DFT results

| Formula | Symmetry | Theory | Result |
|---|---|---|---|
| Pd2Au3CuSn6 | P-3m1 | PET-OMat-S (machine-learned potential) | elastic constant C44 31.72 GPa; Poisson's ratio (Hill average) 0.382; longitudinal speed of sound in a polycrystal 3.272 km/s; transverse speed of sound in a polycrystal 1.432 km/s; elastic Debye temperature 172.0 K |
| RhAg2Zn5 | I4/mmm | PET-MAD-S 1.6 (machine-learned potential) | elastic constant C44 60.27 GPa; Poisson's ratio (Hill average) 0.355; longitudinal speed of sound in a polycrystal 4.016 km/s; transverse speed of sound in a polycrystal 1.902 km/s; elastic Debye temperature 261.1 K |
| Mg6Ir2Ag | P-3m1 | MACE-MPA-0 (machine-learned potential) | elastic constant C44 22.74 GPa; Poisson's ratio (Hill average) 0.340; longitudinal speed of sound in a polycrystal 4.265 km/s; transverse speed of sound in a polycrystal 2.098 km/s; elastic Debye temperature 270.9 K |
| LaSc2Al2 | P4/mbm | SevenNet-l3i5 (machine-learned potential) | elastic constant C44 25.84 GPa; Poisson's ratio (Hill average) 0.311; longitudinal speed of sound in a polycrystal 4.873 km/s; transverse speed of sound in a polycrystal 2.552 km/s; elastic Debye temperature 297.2 K |
| Hf4FeGa | P4/mcc | MACE-MPA-0 (machine-learned potential) | elastic constant C44 38.68 GPa; Poisson's ratio (Hill average) 0.324; longitudinal speed of sound in a polycrystal 3.595 km/s; transverse speed of sound in a polycrystal 1.834 km/s; elastic Debye temperature 228.3 K |
| o-MAX TiMo2AlC2 | - | PBEsol | elastic constant C44 163.0 GPa; Poisson's ratio (Hill average) 0.249 |
| Ca4S3 | R-3m | PET-OMat-S (machine-learned potential) | elastic constant C44 24.99 GPa; Poisson's ratio (Hill average) 0.226; longitudinal speed of sound in a polycrystal 5.794 km/s; transverse speed of sound in a polycrystal 3.447 km/s; elastic Debye temperature 382.4 K |
| RbAuS2 | P4/mbm | r2SCAN | elastic constant C44 10.87 GPa; Poisson's ratio (Hill average) 0.282; longitudinal speed of sound in a polycrystal 2.953 km/s; transverse speed of sound in a polycrystal 1.626 km/s; elastic Debye temperature 180.3 K |